{"compound": "manganese(II) metaphosphate", "space_group": "C2/c", "system": "at 600 kelvin", "method": "r2SCAN+U", "frequency below which phonons contribute 50% of κL [cm⁻¹]": 138, "frequency below which phonons contribute 90% of κL [cm⁻¹]": 927}
{"compound": "Mg3O7Ti2", "space_group": "Cmc21", "system": "at 300 kelvin", "method": "r²SCAN", "frequency below which phonons contribute 50% of κL [cm⁻¹]": 75, "frequency below which phonons contribute 90% of κL [cm⁻¹]": 295}
{"compound": "BaCaMgBi2", "space_group": "Cmc21", "system": "at 300 K", "method": "r2SCAN+rVV10", "frequency below which phonons contribute 50% of κL [cm⁻¹]": 36, "frequency below which phonons contribute 90% of κL [cm⁻¹]": 78}
{"compound": "indium monosulfide", "space_group": "Pnnm", "system": "at 600 kelvin", "method": "r²SCAN", "frequency below which phonons contribute 50% of κL [cm⁻¹]": 32, "frequency below which phonons contribute 90% of κL [cm⁻¹]": 85}
{"compound": "RbZnBP2O8", "space_group": "P-1", "system": "at 600 K", "method": "r²SCAN", "frequency below which phonons contribute 50% of κL [cm⁻¹]": 50, "frequency below which phonons contribute 90% of κL [cm⁻¹]": 700}
{"compound": "MoO3Y", "space_group": "Pnma", "system": "at 300 kelvin", "method": "r2SCAN+U", "frequency below which phonons contribute 50% of κL [cm⁻¹]": 91, "frequency below which phonons contribute 90% of κL [cm⁻¹]": 446}
{"compound": "MgPd2PtO6", "space_group": "Cmmm", "system": "at 300 K", "method": "r²SCAN", "frequency below which phonons contribute 50% of κL [cm⁻¹]": 71, "frequency below which phonons contribute 90% of κL [cm⁻¹]": 219}
{"compound": "thorium(IV) phosphide", "space_group": "I-43d", "system": "at 300 kelvin", "method": "r²SCAN", "frequency below which phonons contribute 50% of κL [cm⁻¹]": 55, "frequency below which phonons contribute 90% of κL [cm⁻¹]": 112}
{"compound": "CuMnO3", "space_group": "P-1", "system": "at 600 K", "method": "r2SCAN+U", "frequency below which phonons contribute 50% of κL [cm⁻¹]": 82, "frequency below which phonons contribute 90% of κL [cm⁻¹]": 246}
{"compound": "γ-lithium iron(III) oxide", "space_group": "I41/amd", "system": "at 300 kelvin", "method": "r2SCAN+U", "frequency below which phonons contribute 50% of κL [cm⁻¹]": 77, "frequency below which phonons contribute 90% of κL [cm⁻¹]": 305}
{"compound": "Ag2As2BaSr", "space_group": "P-3m1", "system": "at 300 kelvin", "method": "r2SCAN+rVV10", "frequency below which phonons contribute 50% of κL [cm⁻¹]": 49, "frequency below which phonons contribute 90% of κL [cm⁻¹]": 88}
{"compound": "Al2O6W", "space_group": "P-31m", "system": "at 300 kelvin", "method": "r²SCAN", "frequency below which phonons contribute 50% of κL [cm⁻¹]": 111, "frequency below which phonons contribute 90% of κL [cm⁻¹]": 358}
{"compound": "NaSmSe2", "space_group": "R-3m", "system": "at 300 K", "method": "r2SCAN+rVV10", "frequency below which phonons contribute 50% of κL [cm⁻¹]": 67, "frequency below which phonons contribute 90% of κL [cm⁻¹]": 136}
{"compound": "Al2CaS2Se2", "space_group": "Cccm", "system": "at 300 kelvin", "method": "r²SCAN", "frequency below which phonons contribute 50% of κL [cm⁻¹]": 61, "frequency below which phonons contribute 90% of κL [cm⁻¹]": 305}
{"compound": "PSTb", "space_group": "Pnma", "system": "at 600 kelvin", "method": "r²SCAN", "frequency below which phonons contribute 50% of κL [cm⁻¹]": 67, "frequency below which phonons contribute 90% of κL [cm⁻¹]": 149}
{"compound": "Bi3Se4", "space_group": "R-3m", "system": "at 300 kelvin", "method": "r2SCAN+rVV10", "frequency below which phonons contribute 50% of κL [cm⁻¹]": 29, "frequency below which phonons contribute 90% of κL [cm⁻¹]": 89}
{"compound": "Ca3F3N", "space_group": "Pm-3m", "system": "at 600 kelvin", "method": "r²SCAN", "frequency below which phonons contribute 50% of κL [cm⁻¹]": 78, "frequency below which phonons contribute 90% of κL [cm⁻¹]": 219}
{"compound": "Ba2Zr3O8", "space_group": "C2/m", "system": "at 300 K", "method": "r²SCAN", "frequency below which phonons contribute 50% of κL [cm⁻¹]": 50, "frequency below which phonons contribute 90% of κL [cm⁻¹]": 158}
{"compound": "barium pyroborate", "space_group": "P21/c", "system": "at 300 kelvin", "method": "r²SCAN", "frequency below which phonons contribute 50% of κL [cm⁻¹]": 36, "frequency below which phonons contribute 90% of κL [cm⁻¹]": 94}
{"compound": "Y3(BO3)S3", "space_group": "P-1", "system": "at 300 K", "method": "r²SCAN", "frequency below which phonons contribute 50% of κL [cm⁻¹]": 58, "frequency below which phonons contribute 90% of κL [cm⁻¹]": 153}
{"compound": "FFeO4P", "space_group": "C2/c", "system": "at 600 kelvin", "method": "r2SCAN+U", "frequency below which phonons contribute 50% of κL [cm⁻¹]": 68, "frequency below which phonons contribute 90% of κL [cm⁻¹]": 284}
{"compound": "Bi2SSe2", "space_group": "R3m", "system": "at 300 kelvin", "method": "r2SCAN+rVV10", "frequency below which phonons contribute 50% of κL [cm⁻¹]": 28, "frequency below which phonons contribute 90% of κL [cm⁻¹]": 95}
{"compound": "tetragonal Ba2Cu3O6Y", "space_group": "P4/mmm", "system": "at 300 kelvin", "method": "r²SCAN", "frequency below which phonons contribute 50% of κL [cm⁻¹]": 71, "frequency below which phonons contribute 90% of κL [cm⁻¹]": 267}
{"compound": "BeMgS2", "space_group": "Cm", "system": "at 600 kelvin", "method": "r²SCAN", "frequency below which phonons contribute 50% of κL [cm⁻¹]": 89, "frequency below which phonons contribute 90% of κL [cm⁻¹]": 223}
{"compound": "CsGa3S5", "space_group": "P21/c", "system": "at 300 kelvin", "method": "r2SCAN+rVV10", "frequency below which phonons contribute 50% of κL [cm⁻¹]": 27, "frequency below which phonons contribute 90% of κL [cm⁻¹]": 140}
{"compound": "Al6Ge5", "space_group": "R-3c", "system": "at 300 kelvin", "method": "r²SCAN", "frequency below which phonons contribute 50% of κL [cm⁻¹]": 40, "frequency below which phonons contribute 90% of κL [cm⁻¹]": 94}
{"compound": "MoO6Sc3", "space_group": "R-3", "system": "at 300 kelvin", "method": "r2SCAN+U", "frequency below which phonons contribute 50% of κL [cm⁻¹]": 83, "frequency below which phonons contribute 90% of κL [cm⁻¹]": 207}
{"compound": "AlB2-type TaB2", "space_group": "P6/mmm", "system": "at 600 K", "method": "r²SCAN", "frequency below which phonons contribute 50% of κL [cm⁻¹]": 118, "frequency below which phonons contribute 90% of κL [cm⁻¹]": 528}
{"compound": "BeCdSe2", "space_group": "Cm", "system": "at 600 kelvin", "method": "r²SCAN", "frequency below which phonons contribute 50% of κL [cm⁻¹]": 33, "frequency below which phonons contribute 90% of κL [cm⁻¹]": 111}
{"compound": "GeS2Se2Sr2", "space_group": "Ama2", "system": "at 600 kelvin", "method": "r2SCAN+rVV10", "frequency below which phonons contribute 50% of κL [cm⁻¹]": 32, "frequency below which phonons contribute 90% of κL [cm⁻¹]": 101}
{"compound": "sodium aluminum tungstate", "space_group": "C2/c", "system": "at 300 kelvin", "method": "r²SCAN", "frequency below which phonons contribute 50% of κL [cm⁻¹]": 50, "frequency below which phonons contribute 90% of κL [cm⁻¹]": 295}
{"compound": "BaF7Ta", "space_group": "P21/m", "system": "at 300 kelvin", "method": "r²SCAN", "frequency below which phonons contribute 50% of κL [cm⁻¹]": 48, "frequency below which phonons contribute 90% of κL [cm⁻¹]": 467}